compound  space group  system  theory  remark  surface energy σ [J m-2]
CrRh$_{8}$ intermetallic  I4/mmm, tetragonal  (110) facet, 11.3 Å film  DFT-HSE06  doubtful: it includes the strain energy of another functional's geometry  2.54
(001)-oriented ScAsSe surface  Pnma, orthorhombic  4.5 Å film  DFT-PBEsol  -  0.56
Mg$_{5}$Pd$_{4}$Ni intermetallic  P4/mmm, tetragonal  (110) facet, 8.5 Å film  BEEF-vdW  doubtful: it includes the strain energy of another functional's geometry  1.15
TlIn$_{4}$I$_{5}$ (thallium indium iodide)  Immm, orthorhombic  (100) facet, 7.2 Å film  DFT-r2SCAN  -  0.17
FeNiCu$_{2}$ intermetallic  P4mm, tetragonal  (110) facet, 3.5 Å film  DFT-r2SCAN  -  2.01
NiCu$_{5}$ intermetallic  P-3m1, trigonal  (10-10) facet, 6.5 Å film  HISS  doubtful: it includes the strain energy of another functional's geometry  1.43
PtPdSi4  R-3m  (11-20) surface, 6.1 Å film  SevenNet-0 (machine-learned potential)  -  0.59
CaSnS$_{2}$ (calcium tin sulfide)  P4/nmm, tetragonal  (101) facet, 7.6 Å film  DFT-PBEsol  -  0.64
Nb$_{2}$Co$_{2}$GaSb (niobium cobalt gallium antimonide)  I-42d, tetragonal  (110) facet, 8.2 Å film  DFT (LDA)  doubtful: it includes the strain energy of another functional's geometry  2.43
(010)-oriented Ag$_{2}$SiTe$_{3}$ surface  Imm2, orthorhombic  6.5 Å film  DFT-r2SCAN  -  0.21
Sc$_{5}$PtAu$_{4}$ intermetallic  P4/mmm, tetragonal  (101) facet, 6.6 Å film  r²SCAN+SOC  doubtful: it includes the strain energy of another functional's geometry  1.51
V$_{5}$Mo$_{2}$ intermetallic  C2/m, monoclinic  (100) facet, 13.4 Å film  DFT-r2SCAN  -  3.10